| compound | method | work of separation (WoS) [J/m²] | minimum distance across the interface d<sub>min</sub> [Å] | interfacial dipole energy [eV] |
|---|---|---|---|---|
| AlInP<sub>2</sub>(100) [zincblende (110)] with an InGaP<sub>2</sub>(100) [zincblende (110)] overlayer | r²SCAN+rVV10 | 2.10 | 2.36 | 0.0925 |